The Ti_Al defect in tetragonal Al3 Ru2 (space group I4/mmm) (Al site with multiplicity 2 and Wyckoff letter a) was studied in PBEsol + defect scattering theory (remark: not checked against measurements), where its isotropic average of the dilute-limit defect resistivity per at.% equals 23.9 μΩ cm per at.%. wurtzite-type Al0.67Sc0.33N with indium substituted on 12.5% of the cation sites (zero external stress, random alloy modelled by one Al26Sc16In6N48 SQS, no domain walls) was studied in DFT-LDA (remark: the same calculation in r2SCAN+rVV10 missed its lab check), where its d33 equals 26.9 pm/V, its d31 equals -9.9 pm/V, its d15 equals -3.2 pm/V and its d33,f piezo coefficient of a clamped thin film (c-axis direction) equals 13.15 pm/V. Within r2SCAN+rVV10 on rescaled r2SCAN geometries, Cl bound to the Si vacancy in cubic ruthenium monosilicide (RuSi) (space group Pm-3m) (remark: not checked against measurements; the small cell strains the interstitial, raising its energy) is found to have a log10 of the vacancy-to-host-atom ratio at which half of the chlorine is trapped at 100 °C of -69.9, a log10 of the vacancy-to-host-atom ratio at which half of the chlorine is trapped at 400 °C of -38.8 and a log10 of the vacancy-to-host-atom ratio at which half of the chlorine is trapped at 800 °C of -24.5. tetragonal Be2 Ta3 (space group P4/mbm) was studied in DFT (PBEsol) (remark: not checked against measurements; the phonons aren't converged), where its EPC constant λ equals 0.632, its transport electron-phonon coupling constant λtr along a equals 0.630, its λtr along the c axis equals 0.672 and its ωln (log-averaged phonon frequency) equals 15.9 meV. Within rev-vdW-DF2, bis(1-dimethylamino-2-methyl-2-propoxo)germanium adsorbed on bare Cu(111) (molecular adsorption, coverage 0.67 nm⁻²) (remark: the same calculation in r2SCAN+rVV10 missed its lab check) is found to have a ΔE_ads (negative means binding) of -1.71 eV. Within r2SCAN with semicore states, an O atom (bonded to 1 In and 3 Zn at 1.92 to 2.47 Å) in amorphous InGaZnO_x (In/Ga/Zn molar ratio 5/1/6) (quenched, defect-free, sample ID 3) (remark: such values missed their lab check; a learned potential made the glass) is found to have a ¹⁷O quadrupolar coupling constant C_Q of 3.68 MHz. Within r2SCAN-D4//ωB97X-D3(BJ), gaseous PhOMe (name: anisole) (remark: not checked against measurements; the ion is at best metastable) is found to have an EA_ad (anion is a loosely bound fragment complex) of -0.13 eV and a VDE of the anion (dissociated into weakly bound fragments) of 2.37 eV. A nearest-neighbor V_O–Hf_Si pair in quartz (silica) (space group P3221) (charge -1, spin 1/2, about C1 symmetry, nucleus: Si with 4 O at 1.58 to 1.63 Å, 3.23 Å from the atom with the most spin) was studied in r2SCAN on HSE06 geometries (remark: a lower, rearranged state exists), where its Voronoi spin population of the atom equals 0.009 electrons.